Calculated properties

With a mean-field microkinetic model on rev-vdW-DF2 (worse than guessing on published processes), we obtain for thermal ALD of TiN on N/Ti-terminated TiN(100) from Ti(CH3)2Cp2, then NH3 (doses: 10 Pa for 2 s then 100 Pa for 10 s, with 5 s purges) (remark: this model missed its lab check; the model lacks some of a nitride's states, so a lack of growth may be false; the model has no sink for the precursor's carbon, so any that stays limits growth; self-limited growth, with solid C favoured) a net N growth per cycle (300 °C) of 0.27 atoms/nm², a net Ti growth per cycle (300 °C) of 0.27 atoms/nm², a net N growth per cycle (400 °C) of 2.3 atoms/nm² and a net Ti growth per cycle (400 °C) of 2.3 atoms/nm².